{"compound": "Ce7La", "space_group": "Fm-3m", "method": "DFT-PBEsol", "mixing enthalpy (reference states: Ce and La, both in space group Fm-3m) [meV atom⁻¹]": 38.72, "mean density of states in a window of roughly ±0.4 eV centred on EF [states/eV per atom]": 2.731, "largest normal-mode wavenumber at the simulation cell's Brillouin-zone center [cm^-1]": 139.3}